Simulation summary

With HSE06 on r²SCAN geometries, we obtain for an O atom (bonded to 1 In, 1 Ga and 1 Zn; 3.99 Å from the defect) at interstitial H (charge -1; as a hydroxyl; nearest metals Ga at 2.4 Å, Ga at 2.5 Å, Zn at 2.5 Å, Zn at 3.2 Å and In at 3.4 Å) in InGaZnO4 (amorphous, low density, 4.75 g/cm³) (remark: such values missed their lab check; a learned potential made the glass; metals trap two of the electrons, and in HSE06 such forms are almost never as stable as charge +1; includes a lasting rearrangement of the glass; the sign means little, as η is near 1) a ¹⁷O QCC (C_Q) of -4.68 MHz.